Relaxed structures from a DFT study of a free-standing (-111) film of 6 cation layers cut from monoclinic (P21/c) ZrO2; bare, doped with 1 Mg for Zr and 1 O vacancy per 44 Å² cell

They can include metastable forms, forms that only their symmetry keeps from distorting, and reference structures, such as a clean host or a free molecule. Many lattices were held, and may come from another functional. Learned potentials proposed many of the starting structures, and made any amorphous part.

A film (1 Mg, 47 O and 23 Zr atoms), relaxed in r2SCAN+rVV10:
71
Lattice="6.7597 0 0 3.2553 6.5656 0 0 0 31.9" pbc="T T F"
O 8.566 4.472 7.019
O 5.578 3.608 7.458
O 0.304 0.254 7.555
O 3.408 2.443 7.939
Zr 3.573 4.567 7.905
O 4.037 0.059 8.168
Zr 5.419 1.654 8.177
Zr 7.192 4.558 8.445
Zr 2.089 0.944 8.454
O 7.385 2.394 8.972
O 5.186 5.519 9.166
O 2.381 4.68 9.514
O 5.167 1.941 10.149
O 2.377 1.215 10.535
O 6.937 4.347 10.753
Zr 7.145 2.151 11.084
O 0.19 0.097 11.229
Zr 5.415 5.72 11.315
Zr 8.892 5.094 11.51
O 4.097 4.176 11.634
Zr 3.878 2.149 11.782
O 7.383 6.511 12.095
O 1.906 3.054 12.291
O 5.826 2.287 12.656
O 5.197 6.147 13.348
O 9.134 5.345 13.726
O 3.652 1.921 13.924
Zr 7.144 6.269 14.247
O 6.944 4.232 14.4
Zr 2.143 3.334 14.52
Zr 5.635 2.661 14.673
O 7.589 1.764 14.774
Zr 3.891 6.294 14.927
O 4.134 4.078 15.268
O 5.403 0.649 15.456
O 5.843 6.432 15.838
O 1.94 3.705 16.519
O 5.889 2.919 16.898
O 3.657 6.067 17.085
Zr 3.907 3.851 17.413
O 3.705 1.816 17.618
Zr 5.659 0.906 17.681
Zr 2.387 0.232 17.85
O 7.595 5.905 17.931
Zr 7.383 3.876 18.113
O 0.886 1.652 18.451
O 5.406 4.795 18.631
O 2.587 4.04 18.978
O 5.487 1.205 19.712
O 2.622 0.486 20.091
O 7.162 3.624 20.258
Zr 7.408 1.419 20.595
Zr 5.653 5.04 20.941
O 3.725 5.96 20.892
O 4.34 3.453 21.036
Zr 2.401 4.358 20.982
Zr 4.143 1.432 21.263
O 7.672 5.771 21.561
O 2.152 2.36 21.809
O 6.117 1.699 22.226
O 5.553 5.284 22.974
O 2.59 4.568 23.14
O 3.86 1.091 23.302
Zr 7.54 5.506 23.665
Zr 2.445 2.559 23.963
Mg 3.94 5.758 24.055
Zr 5.839 1.94 24.226
O 7.279 3.588 24.406
O 1.161 1.094 24.459
O 8.865 6.545 24.828
O 4.208 3.05 24.881

A film (1 Mg, 47 O and 23 Zr atoms), relaxed in r2SCAN+rVV10:
71
Lattice="6.7597 0 0 3.2553 6.5656 0 0 0 32.1" pbc="T T F"
O 8.64 4.477 7.023
O 5.645 3.633 7.463
O 0.374 0.293 7.561
Zr 3.641 4.607 7.916
O 3.48 2.501 8.039
O 4.082 0.096 8.088
Zr 5.485 1.685 8.187
Zr 7.259 4.6 8.443
Zr 2.157 0.973 8.466
O 7.456 2.429 8.992
O 5.259 5.553 9.173
O 2.425 4.808 9.505
O 5.251 1.891 10.168
O 2.447 1.22 10.554
O 7.009 4.372 10.757
Zr 7.214 2.169 11.098
O 0.276 0.127 11.333
Zr 5.487 5.733 11.337
O 4.146 4.181 11.549
Zr 8.963 5.109 11.519
Zr 3.952 2.166 11.792
O 7.458 6.52 12.135
O 1.978 3.075 12.301
O 5.883 2.401 12.653
O 5.292 6.008 13.387
O 9.206 5.31 13.755
O 3.732 1.914 13.921
Zr 7.222 6.249 14.276
Zr 2.221 3.307 14.542
O 0.879 1.73 14.648
O 7.043 4.232 14.599
Zr 5.711 2.633 14.695
Zr 3.965 6.279 14.948
O 4.209 4.042 15.324
O 5.483 0.635 15.48
O 2.645 0.034 15.828
O 2.076 3.433 16.577
O 5.912 2.805 16.931
O 3.742 5.984 17.077
Zr 3.974 3.761 17.465
Zr 5.782 0.816 17.767
O 7.642 5.829 17.768
Zr 2.445 0.175 17.857
O 3.85 1.773 18.122
Zr 7.464 3.788 18.111
O 0.974 1.603 18.413
O 5.491 4.721 18.604
O 2.615 4.238 18.974
O 5.759 0.798 19.867
O 2.602 0.19 20.051
O 7.233 3.568 20.226
Mg 0.829 1.267 20.532
O 4.364 3.342 20.674
Zr 4.108 1.319 20.843
Zr 5.726 4.82 20.869
Zr 2.403 4.254 20.989
O 3.885 5.851 21.494
O 2.236 2.283 21.571
O 7.555 5.663 21.781
O 4.365 1.63 22.806
O 5.574 4.297 23.043
O 7.301 1.379 23.198
O 2.591 4.307 23.175
Zr 3.935 5.942 23.55
Zr 2.465 2.255 23.747
Zr 7.435 5.337 23.862
Zr 5.679 2.4 24.148
O 2.539 0.074 24.259
O 8.953 6.516 24.582
O 7.436 3.479 24.733
O 3.96 2.697 25.077

A film (1 Mg, 47 O and 23 Zr atoms), relaxed in r2SCAN+rVV10:
71
Lattice="6.7597 0 0 3.2553 6.5656 0 0 0 32.2" pbc="T T F"
O 8.566 4.429 7.001
O 5.58 3.558 7.434
O 0.306 0.198 7.537
O 3.41 2.381 7.887
Zr 3.576 4.512 7.884
O 4.048 0.005 8.179
Zr 5.423 1.602 8.152
Zr 2.092 0.892 8.432
Zr 7.194 4.503 8.428
O 7.387 2.341 8.944
O 5.188 5.465 9.144
O 2.392 4.597 9.498
O 5.167 1.914 10.122
O 2.379 1.173 10.509
O 6.939 4.297 10.732
Zr 7.148 2.103 11.058
O 0.188 0.047 11.177
Zr 5.415 5.674 11.291
Zr 8.893 5.05 11.485
O 4.105 4.132 11.637
Zr 3.882 2.101 11.755
O 7.383 6.467 12.061
O 1.909 3.006 12.267
O 5.835 2.215 12.635
O 5.19 6.148 13.315
O 9.136 5.311 13.691
O 3.652 1.884 13.898
Zr 7.145 6.232 14.22
O 6.942 4.189 14.332
Zr 2.148 3.3 14.475
Zr 5.634 2.627 14.646
O 7.602 1.74 14.796
Zr 3.888 6.262 14.898
O 4.13 4.049 15.227
O 5.405 0.611 15.413
O 5.849 6.344 15.814
O 1.939 3.745 16.479
O 5.886 2.915 16.863
O 3.655 6.06 17.069
Zr 3.899 3.838 17.382
O 3.684 1.793 17.483
Zr 5.645 0.896 17.674
Zr 2.376 0.246 17.814
Zr 7.396 3.847 18.043
O 7.581 5.888 17.978
O 0.884 1.666 18.419
O 5.382 4.759 18.612
O 2.636 3.978 18.991
O 5.471 1.268 19.642
O 2.579 0.496 20.01
O 7.13 3.654 20.185
Zr 7.338 1.441 20.559
Zr 5.75 5.187 20.738
O 3.724 5.889 20.797
Zr 2.232 4.494 20.959
Mg 4.159 1.234 21.192
O 7.577 5.805 21.531
O 2.394 2.502 21.568
O 5.933 1.989 22.004
O 5.451 5.001 22.722
O 2.534 4.573 23.056
O 3.875 1.032 23.332
O 1.05 0.943 23.645
Zr 2.445 2.531 23.677
Zr 7.329 5.519 23.875
Zr 5.828 1.88 23.979
Zr 4.154 5.49 24.249
O 7.334 3.385 24.31
O 4.19 3.264 24.613
O 9.011 6.484 24.795
O 5.877 5.719 25.199

A film (1 Mg, 47 O and 23 Zr atoms), relaxed in r2SCAN+rVV10:
71
Lattice="6.7597 0 0 3.2553 6.5656 0 0 0 32.2" pbc="T T F"
O 8.585 4.383 7.02
O 5.599 3.511 7.453
O 0.325 0.15 7.555
O 3.429 2.331 7.898
Zr 3.596 4.463 7.902
Zr 5.442 1.554 8.172
O 7.324 6.523 8.204
Zr 2.111 0.846 8.448
Zr 7.214 4.454 8.446
O 7.405 2.293 8.961
O 5.207 5.417 9.162
O 2.414 4.542 9.518
O 5.183 1.874 10.14
O 2.396 1.128 10.526
O 6.958 4.248 10.749
Zr 7.166 2.056 11.077
O 3.461 6.564 11.189
Zr 5.435 5.627 11.303
Zr 8.912 5.002 11.506
O 4.127 4.088 11.666
Zr 3.896 2.055 11.775
O 7.399 6.421 12.073
O 1.927 2.961 12.288
O 5.852 2.155 12.653
O 5.209 6.118 13.326
O 9.149 5.277 13.711
O 3.667 1.84 13.92
Zr 7.16 6.192 14.232
O 6.956 4.145 14.319
Zr 2.158 3.26 14.514
Zr 5.647 2.598 14.656
O 0.858 1.699 14.832
Zr 3.912 6.216 14.905
O 4.14 4.011 15.233
O 5.419 0.574 15.438
O 5.875 6.271 15.83
O 1.937 3.747 16.505
O 5.896 2.887 16.86
O 3.663 6.023 17.068
O 3.689 1.747 17.449
Zr 3.919 3.804 17.399
Zr 5.653 0.864 17.613
Zr 2.378 0.189 17.831
Zr 7.373 3.838 18.093
O 7.634 5.883 18.054
O 0.854 1.625 18.402
O 5.409 4.744 18.583
O 2.675 3.881 19.024
O 5.428 1.412 19.629
O 2.566 0.532 19.979
O 7.166 3.652 20.21
Zr 7.411 1.47 20.515
Mg 5.701 5.152 20.683
O 3.64 5.981 20.729
Zr 9.007 4.543 20.92
Zr 4.111 1.23 21.169
O 7.59 5.852 21.524
O 2.439 2.504 21.6
O 5.95 1.95 22.027
O 5.47 5.072 22.697
O 2.502 4.567 23.048
O 3.865 1.091 23.294
O 1.066 1.015 23.707
Zr 2.428 2.6 23.756
Zr 7.279 5.493 23.829
Zr 5.838 1.893 24.028
Zr 4.193 5.524 24.159
O 7.321 3.419 24.373
O 4.182 3.27 24.646
O 8.985 6.528 24.736
O 5.876 5.753 25.18

A film (1 Mg, 47 O and 23 Zr atoms), relaxed in r2SCAN+rVV10:
71
Lattice="6.7597 0 0 3.2553 6.5656 0 0 0 32.2" pbc="T T F"
O 8.553 4.486 6.99
O 5.562 3.631 7.427
O 0.289 0.283 7.528
O 3.393 2.481 7.949
Zr 3.557 4.597 7.88
O 4.01 0.087 8.094
Zr 5.403 1.679 8.146
Zr 2.074 0.967 8.427
Zr 7.176 4.589 8.413
O 7.371 2.422 8.947
O 5.173 5.545 9.138
O 9.112 4.751 9.479
O 5.159 1.924 10.122
O 2.363 1.227 10.511
O 6.922 4.369 10.724
Zr 7.13 2.17 11.054
O 0.183 0.123 11.249
Zr 5.4 5.736 11.297
Zr 8.876 5.115 11.484
O 4.07 4.187 11.558
Zr 3.868 2.165 11.751
O 7.368 6.525 12.086
O 1.892 3.074 12.261
O 5.806 2.359 12.615
O 5.193 6.079 13.339
O 9.119 5.334 13.706
O 3.643 1.923 13.885
Zr 7.126 6.266 14.239
Zr 2.136 3.327 14.477
O 6.945 4.241 14.483
Zr 5.625 2.648 14.648
O 7.563 1.754 14.662
Zr 3.879 6.294 14.914
O 4.123 4.064 15.255
O 5.392 0.644 15.435
O 5.811 6.546 15.813
O 1.979 3.555 16.508
O 5.843 2.868 16.869
O 3.647 6.006 17.055
Zr 3.899 3.8 17.398
Zr 5.664 0.843 17.706
O 7.542 5.84 17.793
Zr 2.345 0.216 17.854
O 3.723 1.797 17.861
Zr 7.401 3.803 18.031
O 0.873 1.643 18.353
O 5.402 4.723 18.603
O 2.58 4.186 18.981
O 5.576 0.82 19.743
O 2.424 0.271 20.116
O 7.171 3.506 20.18
Mg 7.368 1.492 20.507
Zr 5.762 4.88 20.755
O 4.293 3.427 20.926
Zr 2.268 4.143 20.992
Zr 4.185 1.277 21.156
O 7.619 5.633 21.547
O 2.152 2.25 21.72
O 6.081 1.53 22.123
O 5.292 5.392 22.679
O 2.617 4.511 23.059
O 3.868 1.043 23.256
Zr 2.418 2.493 23.788
Zr 7.33 5.482 23.816
O 7.235 3.416 24.005
Zr 5.855 1.812 24.052
Zr 4.167 5.46 24.331
O 1.095 1.031 24.377
O 4.199 3.198 24.673
O 8.938 6.394 24.783
O 5.947 5.531 25.21

A film (1 Mg, 47 O and 23 Zr atoms), relaxed in r2SCAN+rVV10:
71
Lattice="6.7597 0 0 3.2553 6.5656 0 0 0 31.9" pbc="T T F"
O 8.572 4.461 7.014
O 5.582 3.606 7.457
O 0.309 0.262 7.552
Zr 3.577 4.576 7.903
O 3.413 2.46 7.985
O 4.03 0.064 8.128
Zr 5.423 1.656 8.18
Zr 7.196 4.566 8.438
Zr 2.092 0.947 8.456
O 7.39 2.398 8.981
O 5.191 5.522 9.162
O 2.372 4.735 9.501
O 5.179 1.897 10.158
O 2.381 1.202 10.542
O 6.943 4.343 10.75
Zr 7.145 2.144 11.094
O 0.201 0.098 11.287
Zr 5.421 5.71 11.314
Zr 8.898 5.082 11.508
O 4.087 4.16 11.57
Zr 3.886 2.143 11.787
O 7.391 6.499 12.109
O 1.911 3.047 12.296
O 5.821 2.344 12.658
O 5.217 6.033 13.358
O 9.138 5.301 13.735
O 3.661 1.894 13.921
Zr 7.154 6.235 14.246
Zr 2.152 3.292 14.535
O 6.967 4.214 14.523
O 7.575 1.718 14.695
Zr 5.638 2.636 14.701
Zr 3.902 6.253 14.926
O 4.128 4.034 15.307
O 5.41 0.614 15.466
O 5.836 6.519 15.808
O 1.978 3.481 16.566
O 5.871 2.834 16.936
O 3.683 5.991 17.077
Zr 3.865 3.772 17.496
Zr 5.676 0.824 17.673
Zr 2.399 0.151 17.831
O 7.562 5.81 17.768
O 3.741 1.746 17.872
Zr 7.453 3.8 18.157
O 0.878 1.566 18.461
O 5.422 4.708 18.695
O 2.565 4.122 19.016
O 5.569 0.804 19.749
O 2.532 0.303 20.038
O 7.163 3.457 20.278
Zr 0.682 1.303 20.604
Zr 5.67 4.815 20.843
O 4.246 3.361 20.975
Mg 2.3 4.185 21.049
Zr 4.125 1.359 21.103
O 7.464 5.804 21.642
O 4.012 5.903 21.756
O 2.13 2.095 21.862
O 6.12 1.713 22.101
O 5.873 4.309 23.095
O 4.026 1.238 23.237
O 2.137 4.31 23.197
Zr 7.38 5.767 23.635
Zr 3.967 5.365 23.763
Zr 2.37 2.342 23.897
Zr 5.719 2.315 23.942
O 2.222 0.028 24.395
O 5.925 0.028 24.435
O 4.02 3.376 24.698
O 7.428 2.556 24.886

A film (1 Mg, 47 O and 23 Zr atoms), relaxed in r2SCAN+rVV10:
71
Lattice="6.7597 0 0 3.2553 6.5656 0 0 0 32.3" pbc="T T F"
O 8.58 4.418 7.003
O 5.59 3.558 7.442
O 0.318 0.202 7.542
O 3.42 2.397 7.932
Zr 3.587 4.519 7.89
O 4.046 0.008 8.135
Zr 5.429 1.604 8.164
Zr 2.103 0.893 8.436
Zr 7.205 4.509 8.427
O 7.4 2.344 8.955
O 5.201 5.468 9.15
O 2.391 4.643 9.497
O 5.18 1.877 10.134
O 2.393 1.16 10.52
O 6.952 4.294 10.738
Zr 7.163 2.097 11.065
O 0.209 0.044 11.236
Zr 5.429 5.666 11.296
Zr 8.909 5.031 11.498
O 4.109 4.118 11.598
Zr 3.884 2.098 11.774
O 7.401 6.456 12.085
O 1.919 3.001 12.282
O 5.84 2.246 12.627
O 5.222 6.055 13.335
O 9.148 5.279 13.721
O 3.665 1.868 13.919
Zr 7.163 6.21 14.222
O 6.98 4.176 14.456
Zr 5.668 2.583 14.641
Zr 2.148 3.285 14.573
O 0.847 1.699 14.728
Zr 3.9 6.245 14.901
O 4.184 4.029 15.202
O 5.413 0.584 15.436
O 5.86 6.42 15.813
O 2.063 3.59 16.603
O 5.854 2.827 16.821
O 3.658 5.945 17.028
Zr 4.024 3.768 17.253
Zr 5.64 0.801 17.665
Zr 2.426 0.153 17.812
O 3.698 1.804 17.766
Mg 7.291 3.786 17.911
O 7.615 5.822 17.959
O 0.856 1.488 18.418
O 5.31 4.736 18.619
O 5.465 1.169 19.721
O 2.594 0.402 20.085
O 7.411 3.628 20.066
Zr 7.398 1.383 20.473
Zr 5.656 4.93 20.701
O 3.637 5.875 20.695
O 4.184 3.39 20.777
Zr 2.325 4.382 21.143
Zr 4.112 1.354 21.226
O 7.543 5.717 21.632
O 2.125 2.28 21.826
O 6.054 1.747 22.149
O 5.344 5.171 22.785
O 2.522 4.498 23.16
O 3.866 1.075 23.356
Zr 2.375 2.488 23.892
Zr 7.278 5.467 23.885
Zr 5.82 1.821 24.132
O 1.052 0.977 24.26
O 7.235 3.404 24.296
Zr 4.163 5.434 24.392
O 4.155 3.215 24.776
O 8.917 6.415 24.836
O 5.903 5.615 25.297

A film (1 Mg, 47 O and 23 Zr atoms), relaxed in r2SCAN+rVV10:
71
Lattice="6.7597 0 0 3.2553 6.5656 0 0 0 32.2" pbc="T T F"
O 8.603 4.431 7.001
O 5.617 3.557 7.43
O 0.345 0.191 7.535
O 3.449 2.368 7.864
Zr 3.615 4.505 7.879
Zr 5.463 1.597 8.146
O 4.094 0 8.202
Zr 2.131 0.888 8.432
Zr 7.23 4.496 8.428
O 7.423 2.336 8.935
O 5.226 5.46 9.145
O 2.438 4.565 9.497
O 5.203 1.934 10.113
O 2.414 1.18 10.507
O 6.975 4.297 10.728
O 0.223 0.043 11.141
Zr 7.183 2.106 11.054
Zr 5.451 5.68 11.295
Zr 8.929 5.059 11.471
Zr 3.925 2.105 11.745
O 4.149 4.139 11.663
O 7.415 6.473 12.042
O 1.945 3.013 12.259
O 5.88 2.173 12.633
O 5.216 6.205 13.316
O 9.169 5.334 13.667
O 3.682 1.907 13.889
O 6.962 4.193 14.247
Zr 7.191 6.247 14.203
Zr 2.164 3.316 14.434
Zr 5.653 2.64 14.651
O 0.895 1.769 14.869
Zr 3.89 6.286 14.893
O 4.13 4.077 15.213
O 5.431 0.627 15.382
O 5.951 6.312 15.837
O 8.682 3.912 16.427
O 5.859 2.978 16.794
O 3.68 6.121 17.029
Zr 3.928 3.925 17.327
Mg 5.707 1.055 17.488
O 3.662 1.846 17.5
Zr 2.287 0.393 17.718
Zr 7.392 3.723 17.986
O 0.883 1.75 18.332
O 5.699 4.954 18.415
O 2.507 4.289 18.828
O 5.473 1.066 19.538
O 2.589 0.492 19.909
O 7.157 3.58 20.135
Zr 7.337 1.366 20.448
O 4.321 3.427 20.714
Zr 5.667 5.021 20.719
O 3.736 5.93 20.774
Zr 2.361 4.378 20.897
Zr 4.165 1.384 21.059
O 7.599 5.749 21.464
O 2.172 2.341 21.656
O 6.075 1.719 22.042
O 5.453 5.185 22.736
O 2.591 4.542 23.054
O 3.906 1.094 23.212
Zr 2.439 2.542 23.737
Zr 7.353 5.49 23.789
Zr 5.855 1.847 24.035
O 1.104 0.998 24.082
O 7.289 3.422 24.182
Zr 4.208 5.48 24.302
O 4.22 3.225 24.661
O 8.966 6.468 24.769
O 5.963 5.644 25.199

A film (1 Mg, 47 O and 23 Zr atoms), relaxed in r2SCAN+rVV10:
71
Lattice="6.7597 0 0 3.2553 6.5656 0 0 0 32.3" pbc="T T F"
O 8.607 4.428 7.001
O 5.62 3.563 7.437
O 0.347 0.204 7.538
O 3.45 2.393 7.908
Zr 3.616 4.519 7.885
O 4.083 0.011 8.158
Zr 5.462 1.607 8.157
Zr 2.132 0.897 8.432
Zr 7.234 4.51 8.428
O 7.428 2.346 8.947
O 5.231 5.472 9.146
O 2.426 4.621 9.496
O 5.21 1.9 10.126
O 2.417 1.177 10.514
O 6.98 4.294 10.736
Zr 7.192 2.106 11.062
O 0.234 0.049 11.203
Zr 5.453 5.676 11.294
Zr 8.937 5.043 11.49
O 4.141 4.128 11.615
Zr 3.916 2.103 11.758
O 7.426 6.464 12.053
O 1.95 3.01 12.29
O 5.873 2.231 12.63
O 5.246 6.106 13.326
O 9.162 5.315 13.702
O 3.685 1.855 13.893
Zr 7.192 6.219 14.196
O 7.012 4.176 14.402
Zr 2.203 3.289 14.532
Zr 5.662 2.625 14.63
O 0.896 1.715 14.812
Zr 3.924 6.223 14.923
O 4.173 4.04 15.156
O 5.419 0.606 15.436
O 5.922 6.317 15.825
O 2.034 3.729 16.605
O 5.914 2.871 16.801
O 3.695 6.093 17.058
Mg 4.035 3.825 17.186
Zr 5.639 0.872 17.608
O 3.713 1.791 17.62
Zr 2.427 0.242 17.758
Zr 7.309 3.801 17.89
O 7.656 5.847 18.036
O 0.893 1.677 18.421
O 5.4 4.753 18.602
O 5.496 1.281 19.704
O 2.6 0.496 20.072
O 7.455 3.695 20.075
Zr 7.418 1.431 20.496
O 3.657 5.934 20.63
Zr 5.665 5.02 20.658
O 4.247 3.473 20.881
Zr 4.142 1.42 21.205
Zr 2.376 4.459 21.163
O 7.57 5.788 21.602
O 2.141 2.359 21.826
O 6.104 1.741 22.156
O 5.351 5.353 22.775
O 2.56 4.597 23.163
O 3.891 1.164 23.343
Zr 2.406 2.571 23.888
Zr 7.299 5.563 23.867
Zr 5.843 1.907 24.135
O 7.245 3.497 24.21
O 1.091 1.092 24.361
Zr 4.2 5.537 24.398
O 4.19 3.301 24.765
O 8.94 6.506 24.827
O 5.947 5.676 25.299
